DFT results

Compound & Symmetry & Method & Remark & Result \\
\hline
Ru7Ni3 & P-6m2 & PET-OMat-S (machine-learned potential) & without LO-TO splitting & top optical phonon 272 cm-1 \\
Bi1 H1 In1 Rb1 & P3m1 & LDA & - & elastic constant C33 23.42 GPa; elastic constant C44 15.55 GPa; Poisson's ratio (Hill average) 0.253; longitudinal speed of sound in a polycrystal 2.711 km/s; transverse speed of sound in a polycrystal 1.560 km/s; elastic Debye temperature 168.6 K \\